First-principles data

cubic ZrIrCuIn (F-43m, no. 216) by vdW-DF-C09 -> C44 78.42 GPa, ν_VRH 0.380, polycrystalline longitudinal sound velocity 4.518 km/s, transverse acoustic velocity v_T in polycrystalline form 1.988 km/s, Debye temperature from elastic wave velocities 261.1 K
tetragonal La2PO2 (I4/mmm, no. 139) by PET-OMat-S (machine-learned potential) -> C44 13.23 GPa, ν_VRH 0.342, polycrystalline longitudinal sound velocity 4.184 km/s, transverse acoustic velocity v_T in polycrystalline form 2.051 km/s, Debye temperature from elastic wave velocities 248.9 K
trigonal Mo2Pt2Se5Te3 (P3m1, no. 156) by rVV10 -> C44 18.51 GPa, ν_VRH 0.278
NaPbRhH6 (F-43m) by WC -> C44 15.73 GPa, ν_VRH 0.317, polycrystalline longitudinal sound velocity 3.408 km/s, transverse acoustic velocity v_T in polycrystalline form 1.764 km/s, Debye temperature from elastic wave velocities 263.9 K
MgVN2 (P63/mmc) by PET-OMat-S (machine-learned potential) -> C44 110.8 GPa, ν_VRH 0.236, polycrystalline longitudinal sound velocity 9.312 km/s, transverse acoustic velocity v_T in polycrystalline form 5.476 km/s, Debye temperature from elastic wave velocities 861.3 K
A-type La2O3 by PET-OMat-S (machine-learned potential) -> C44 55.00 GPa, ν_VRH 0.356, polycrystalline longitudinal sound velocity 4.978 km/s, transverse acoustic velocity v_T in polycrystalline form 2.355 km/s, Debye temperature from elastic wave velocities 309.3 K; vs experiment: Debye temperature = 433 K
tetragonal TaOF2 (P4/mmm, no. 123) by MACE-MPA-0 (machine-learned potential) -> C44 14.75 GPa, ν_VRH 0.373, polycrystalline longitudinal sound velocity 5.202 km/s, transverse acoustic velocity v_T in polycrystalline form 2.341 km/s, Debye temperature from elastic wave velocities 306.1 K
rhombohedral Zn6S5Te (R3, no. 146) by PET-OMat-S (machine-learned potential) -> C44 24.60 GPa, ν_VRH 0.298, polycrystalline longitudinal sound velocity 4.833 km/s, transverse acoustic velocity v_T in polycrystalline form 2.594 km/s, Debye temperature from elastic wave velocities 309.5 K